First-principles data

HSE06 run on O vacancy with 2 La in place of Zr and Hf beside it near the interface of orthorhombic Hf0.5Zr0.5O2(100) on amorphous SiO2, in o-Hf₀.₅Zr₀.₅O₂, 0.7 Å away from interface 1 (remark: one site in one model; a hybrid's energy for a metal is a doubtful reference; not checked against measurements) finished: passivation reaction energy (negative if exothermic) exchanging atoms with double hcp La, hcp Zr and hcp Hf (Fermi level at mid-gap of orthorhombic Hf0.5Zr0.5O2) = 0.59 eV